Computed values

r²SCAN+rVV10 gives the reaction B-O-H* + SiH3(NiPr2) → B-O-SiH3* + HNiPr2 (next cycle's ligand exchange; following O-H* + BCl3 → O-BCl2* + HCl and then O-BCl2* + H2O → O-BCl(OH)* + HCl and then O-BCl(OH)* + H2O → O-B(OH)2* + HCl; the grafted B is bonded to one O of the surface) on (101) surface of α-cristobalite SiO2 with 4.9 Q³ silanols per nm² (cell area 1.63 nm²) a length of the new silicon–oxygen bond in the reaction product of 1.67 angstrom.